formula & symmetry & theory & remark & wavenumber of the highest-lying longitudinal polar phonon [cm^-1] \\
\hline
O4Pr4Se3 & Amm2 & r2SCAN meta-GGA & - & 519 \\
ordered Ga0.875Al0.125As & F-43m & r2SCAN meta-GGA & - & 366 \\
Mg5VO6 & C2/m & r²SCAN+U and HSE06 & - & 707 \\
GaSiAsTe & P3m1 & r²SCAN and r²SCAN+rVV10 & - & 437 \\
CuGa3P2Se2 & P-4m2 & r2SCAN meta-GGA & - & 384 \\
InN3O9 & Cc & r2SCAN meta-GGA & - & 1550 \\
beta-ReCl4 & P2/c & r²SCAN+rVV10 and HSE06 & - & 395 \\
AsF6Rb & R-3 & r2SCAN meta-GGA & - & 729 \\
ordered Hg0.5Zn0.5Te & P-4m2 & r²SCAN and r²SCAN+rVV10 & - & 186 \\
Ag2AlBO4 & I-4 & r2SCAN meta-GGA & - & 997 \\
α-Cs3Sb2Cl9 & P-3m1 & r²SCAN and r²SCAN+rVV10 & - & 292 \\
IrMgO6Zn2 & R3 & r²SCAN and HSE06 & - & 737 \\
Mn(BF4)F & C2/c & r²SCAN+U and HSE06 & - & 1172 \\
F6InTa & Fm-3m & r2SCAN meta-GGA & has imaginary modes & 631 \\
ordered WSe0.5S1.5 & Pm & r²SCAN and r²SCAN+rVV10 & - & 429 \\
FFeO3Te & P21/c & r²SCAN+U and HSE06 & - & 794 \\